non-crystalline Ga-Zn oxide of metal composition Ga:Zn = 1:5, Zn atom (bonded to 4 O; 3.39 Å from the defect) at an O vacancy (charge 0; the missing O was bonded to 2 Ga and 1 Zn; nearest metals Ga at 1.5 Å, Ga at 1.5 Å, Zn at 2.1 Å, Zn at 3.0 Å and Zn at 3.4 Å) / LAK on r2SCAN geometries (remark: such values missed their lab check; a learned potential made the glass; the sign means little, as η is near 1) / ⁶⁷Zn quadrupolar coupling constant C_Q: 17.8 MHz
non-crystalline In-Zn oxide of metal composition In:Zn = 1:3, Zn atom (bonded to 4 O; 2.90 Å from the defect) at an O vacancy with one H 3.5 Å away (charge -1; as H on metal; the missing O was bonded to 1 In and 3 Zn; the metals nearest to the vacant site are Zn at 1.5 Å, Zn at 2.0 Å, Zn at 2.1 Å, In at 2.1 Å and In at 3.5 Å) / r2SCAN (remark: such values missed their lab check; a learned potential made the glass; it may ionize in a larger cell; metals trap two of the electrons, and in HSE06 such forms are almost never as stable as charge +1) / ⁶⁷Zn quadrupolar coupling constant C_Q: 17.1 MHz / ηQ: 0.67
a-InGaZnO (In:Ga:Zn = 5:1:6), Zn atom (neighbours O at 1.95, 1.97 and 2.04 Å; H at 1.61 Å; nearest metal Zn at 2.80 Å; 1.61 Å from the defect) at an O vacancy holding two H (charge 0; as two H on metals; the missing O was bonded to 1 In and 2 Zn; nearest metals Zn at 1.9 Å, In at 2.1 Å, Zn at 2.1 Å, Zn at 2.8 Å and Zn at 3.0 Å) / LAK on r2SCAN geometries (remark: such values missed their lab check; a learned potential made the glass; includes a lasting rearrangement of the glass; the sign means little, as η is near 1) / ⁶⁷Zn quadrupolar coupling constant C_Q: -15.8 MHz / ηQ: 0.95
a-InGaZnO (In:Ga:Zn = 1:1:2), Zn atom (bonded to 4 O; 3.77 Å from the defect) at an O vacancy (charge +2; the missing O was bonded to 2 In, 1 Ga and 1 Zn; nearest metals In at 2.3 Å, Zn at 2.5 Å, Ga at 2.8 Å, In at 2.8 Å and Ga at 3.0 Å) / HSE06 on r2SCAN geometries (remark: such values missed their lab check; a learned potential made the glass) / ⁶⁷Zn quadrupolar coupling constant C_Q: -27.6 MHz
a-InGaZnO (In:Ga:Zn = 1:2:1), Zn atom (bonded to 5 O; to 6 O without the defect; 2.65 Å from the defect) at an O vacancy (charge 0; the missing O was bonded to 2 Ga and 1 Zn; nearest metals Ga at 1.6 Å, Ga at 1.9 Å, Zn at 2.6 Å, Ga at 3.0 Å and Ga at 3.1 Å) / r2SCAN (remark: such values missed their lab check; a learned potential made the glass) / ⁶⁷Zn quadrupolar coupling constant C_Q: -16.1 MHz / ηQ: 0.27
non-crystalline In-Zn oxide of metal composition In:Zn = 1:5, Zn atom (bonded to 4 O; 3.59 Å from the defect) at interstitial H (charge +1; as a hydroxyl; nearest metals Zn at 2.2 Å, Zn at 2.4 Å, Zn at 2.5 Å, Zn at 2.6 Å and Zn at 3.0 Å) / LAK on r2SCAN geometries (remark: such values missed their lab check; a learned potential made the glass; includes a lasting rearrangement of the glass) / ⁶⁷Zn quadrupolar coupling constant C_Q: -22.8 MHz
amorphous Ga-Zn oxide (Ga:Zn = 1:1), Zn atom (bonded to 5 O; 3.28 Å from the defect) at interstitial H (charge -1; as H on metal; nearest metals Ga at 1.6 Å, Ga at 2.5 Å, Zn at 2.7 Å, Ga at 2.8 Å and Zn at 3.0 Å) / r2SCAN (remark: such values missed their lab check; a learned potential made the glass; usually not the lowest form at this charge; includes a lasting rearrangement of the glass) / ⁶⁷Zn quadrupolar coupling constant C_Q: 30.1 MHz / ηQ: 0.57
amorphous In-Zn oxide (In:Zn = 1:2), Zn atom (bonded to 4 O at 1.94 to 2.08 Å), defect-free, quenched sample 5 / r2SCAN (remark: such values missed their lab check; a learned potential made the glass) / ⁶⁷Zn quadrupolar coupling constant C_Q: 20.9 MHz / ηQ: 0.83